Computed values

- SiC [P6₃mc], (4,2) single Shockley-type stacking fault on (0001), 6H polytype, Zhdanov numbers counted towards the Si face: DFT-r2SCAN planar fault energy 2.3 mJ/m²
- Si [Fd3̄m], intrinsic SF on (111), under 3% compressive strain along the plane's normal, counting the work against that constant stress: HSE06 on r2SCAN geometries (remark: not checked against measurements) planar fault energy 81.9 mJ/m²